(100) InLa$_{2}$Ni$_{2}$ surface (P4/mbm, No. 127), 11.3 Å thick film | PBEsol | surface energy: 1.22 J/m²
wurtzite ZnSe (P63mc), (10-10) surface, 3.5 Å film | PBEsol | surface energy: 0.31 J/m² [experiment: ZnSe (F-43m): surface energy 0.6 J/m² ((110) face, fracture energy, fracture experiments)]
(100) MnSiY surface (P4/nmm, No. 129), 5.8 Å thick film | PBEsol | surface energy: 1.83 J/m²
(10-10) CdMgO$_{2}$ surface (R-3m, No. 166), 3.6 Å thick film | PBE | surface energy: 1.24 J/m²
(110) β-Sn surface, 6.2 Å thick film | PBEsol | surface energy: 0.74 J/m² [experiment: Sn (I41/amd): mean surface energy 0.685 J/m² (at the melting point)]
(100) rutile O$_{2}$Sn surface (P4$_{2}$/mnm, No. 136), 14.5 Å thick film | PBEsol (remark: doubtful: it includes the strain energy of another functional's geometry) | surface energy: 1.27 J/m²
(001) F$_{2}$HNa$_{3}$ surface (C2/m, No. 12), 12.7 Å thick film | PBEsol (remark: doubtful: it includes the strain energy of another functional's geometry) | surface energy: 0.39 J/m²
(11-20) Ga$_{2}$O$_{3}$ surface (R-3, No. 148), 5.1 Å thick film | PBE+D3 (remark: doubtful: it includes the strain energy of another functional's geometry) | surface energy: 1.23 J/m²